Calculated properties

r²SCAN+rVV10 predicts that one He atom in SiOCN glass (H atomic fraction 11%, model stoichiometry Si₄₀O₄₀N₁₈C₁₀H₁₄) (most favorable site in one cell, center to nearest glass atom 2.91 Å before insertion, shortest contact after insertion 2.92 Å for He–H, no thermal motion) (remark: the glass is a bond-switching model) has a net charge on the He atom by Bader partitioning of -0.01 e, a maximum displacement d_max of any glass atom of 0.01 Å and a strain energy stored in the glass of 0.00 eV.
r²SCAN+rVV10 gives one He atom in amorphous Ga2O3 (at one cell's lowest site, centred 2.72 Å from the nearest atom of the undisturbed glass, closest contact He to O 2.76 Å, at rest) (remark: a learned potential made the glass) a net charge on the He atom by Bader partitioning of -0.02 e, a maximum displacement d_max of any glass atom of 0.04 Å and a strain energy stored in the glass of 0.00 eV.
r²SCAN+rVV10 predicts that one He atom in amorphous Al2O3 (at one cell's lowest site, centred 2.54 Å from the nearest atom of the undisturbed glass, closest contact He to O 2.58 Å, at rest) (remark: a learned potential made the glass) has a net charge on the He atom by Bader partitioning of -0.03 e, a maximum displacement d_max of any glass atom of 0.04 Å and a strain energy stored in the glass of 0.01 eV.
r²SCAN+rVV10 predicts that one He atom in hydrogenated amorphous silicon carbide (SiC:H) with 42% H (modelled as Si40C44H60) (at one cell's lowest site, centred 2.37 Å from the nearest atom of the undisturbed glass, closest contact He to H 2.40 Å, at rest) (remark: the glass is a bond-switching model) has a net charge on the He atom by Bader partitioning of -0.01 e, a maximum displacement d_max of any glass atom of 0.04 Å and a strain energy stored in the glass of 0.00 eV.